Calculated properties

RPBE//r2SCAN+rVV10 predicts that the reaction MoO2(acac)2 → MoO(acac)2* + O* (MoO2(acac)2 = bis(acetylacetonato)dioxomolybdenum) on bare Ru(0001) (1.57 nm² cell) (remark: r2SCAN+rVV10 missed its lab check on barriers; a bond of the adsorbed molecule is much longer than in the gas; an unconfirmed saddle) has a surface reaction barrier starting from the adsorbed state of 0.21 eV. rev-vdW-DF2//r2SCAN+rVV10 predicts that the reaction MoCl5 → MoCl4* + Cl* on pristine Si–Co–Si trilayer-terminated CoSi2(111) (surface cell area 1.10 nm²) (remark: r2SCAN+rVV10 missed its lab check on barriers; a lower, reacted state exists) has a surface reaction barrier starting from the adsorbed state of 0.06 eV. optB88-vdW//r2SCAN+rVV10 gives the reaction Mo(MeCp)(CO)2(NO) → Mo(CO)2(NO)* + MeCp* (Mo(MeCp)(CO)2(NO) = dicarbonyl(methylcyclopentadienyl)(nitrosyl)molybdenum) on amorphous Ta2O5 with 4.7×10¹⁴ OH/cm² (surface cell area 1.27 nm²) (remark: r2SCAN+rVV10 missed its lab check on barriers; one patch of a glass that a learned potential made; the saddle may be that of another motion; the slab has a lower form) a surface reaction barrier starting from the adsorbed state of 1.91 eV and a transition-state energy relative to the separated reactants of 0.48 eV. rev-vdW-DF2//r2SCAN+rVV10 predicts that the reaction Ru(acac)2* + H2 → RuH(acac)* + Hacac on amorphous WO3 with 4.1 OH per nm² (a model of tungsten's native oxide), carrying the product of O-H* + Ru(acac)3 → O-Ru(acac)2* + Hacac (1.46 nm² cell) (remark: not checked against measurements; an approximate top, which may be no true saddle; an unconfirmed saddle; one patch of a glass that a learned potential made; the precursor's own reaction is doubtful) has a surface reaction barrier starting from the adsorbed state of 1.49 eV and a transition-state energy relative to the separated reactants of 1.41 eV. ωB97M-V//r2SCAN+rVV10 predicts that the reaction O-H* + Hf(OtBu)4 → O-Hf(OtBu)3* + tBuOH (Hf(OtBu)4 = tetrakis(tert-butoxo)hafnium) on amorphous InGaZnO4 with 6.9×10¹⁴ OH/cm² (surface cell area 2.33 nm²) (remark: r2SCAN+rVV10 missed its lab check on barriers; includes a rearrangement of the surface; one patch of a glass that a learned potential made; the adsorbed molecule has a nearly broken bond; the slab has a lower form) has a surface reaction barrier starting from the adsorbed state of 0.33 eV. HSE06-D3(BJ)//r2SCAN+rVV10 predicts that the reaction Ru(dmpd)* + H2 → RuH(dmpd)* + H* (with that H on an atom that held the fragment) on amorphous MoO3 with 4.1 OH per nm² (a model of molybdenum's native oxide), carrying the product of O-H* + Ru(dmpd)2 → O-Ru(dmpd)* + Hdmpd (surface cell area 1.46 nm²) (remark: not checked against measurements; from a constrained structure, not a true saddle; one patch of a glass that a learned potential made; the precursor's own reaction is doubtful) has a surface reaction barrier starting from the adsorbed state of 0.96 eV and a transition-state energy relative to the separated reactants of 0.79 eV. r2SCAN+rVV10 predicts that the reaction Cl* + Hf(MeCp)2Me(OMe) → OMe* + Hf(MeCp)2MeCl (Hf(MeCp)2Me(OMe) = methoxo(methyl)bis(methylcyclopentadienyl)hafnium) on α-cristobalite SiO2(101) with 4.9 Cl per nm² (1.63 nm² cell) (remark: this method missed its lab check on barriers; a higher saddle may lie on the way; an unconfirmed saddle) has a surface reaction barrier starting from the adsorbed state of 0.86 eV and a transition-state energy relative to the separated reactants of 0.22 eV. r2SCAN+rVV10 predicts that the reaction Si-H* + MoCl5 → Si-MoCl4* + HCl on Si0.5Ge0.5(100)-(2×1), with one H on each dimer atom (1.22 nm² cell) (remark: this method missed its lab check on barriers; one random arrangement of the alloy) has a surface reaction barrier starting from the adsorbed state of 0.73 eV and a transition-state energy relative to the separated reactants of -0.10 eV. rev-vdW-DF2//r2SCAN+rVV10 predicts that the reaction C6H6O3P* + H* → C6H6 + HO3P* at a full inhibitor layer of phenylphosphonic acid (bound by PhPO3H2 + OH* → PC6H5O3* + H* + H2O; 3.3 per nm²) on amorphous HfO2 with 6.7×10¹⁴ OH/cm² (surface cell area 1.19 nm²) (remark: r2SCAN+rVV10 missed its lab check on layers' densities and losses; one patch of a glass that a learned potential made) has an energy barrier of 2.30 eV. optB88-vdW//r2SCAN+rVV10 gives the reaction Y(MeCp)3 → C18H20Y* + H* (by C-H scission, on the surface's metal atoms; Y(MeCp)3 = tris(methylcyclopentadienyl)yttrium) at a full inhibitor layer of butanethiol (bound by BuSH → C4H9S* + ½ H2; 5.6 per nm²) on clean TiN(100) (surface cell area 1.78 nm²) (remark: not checked against measurements; from a constrained structure, not a true saddle; its electronic state is in doubt; the inhibitors move aside, over an unknown barrier; the reference layer relaxed to a lower form) a surface reaction barrier starting from the adsorbed state of 5.48 eV. rev-vdW-DF2//r2SCAN+rVV10 gives the reaction Hf(NEtMe)4 → Hf(NEtMe)3* + NEtMe* (Hf(NEtMe)4 = tetrakis(ethylmethylamido)hafnium) on clean TiC(100) (surface cell area 1.21 nm²) (remark: r2SCAN+rVV10 missed its lab check on barriers; a higher saddle may lie on the way; crowded by its periodic images) a surface reaction barrier starting from the adsorbed state of 0.92 eV and a transition-state energy relative to the separated reactants of -1.19 eV. RPBE//r2SCAN+rVV10 gives the reaction HfCp(OMe)3 → C8H13HfO3* + H* (by C-H scission, on the surface's metal atoms; HfCp(OMe)3 = (cyclopentadienyl)trimethoxohafnium) on bare cubic TaN(100), distorted (surface cell area 1.54 nm²) (remark: r2SCAN+rVV10 missed its lab check on barriers; a structure isn't fully relaxed; its electronic state is in doubt; the ideal slab's distortion is peculiar to this cell) a surface reaction barrier starting from the adsorbed state of 1.82 eV and a transition-state energy relative to the separated reactants of 0.54 eV.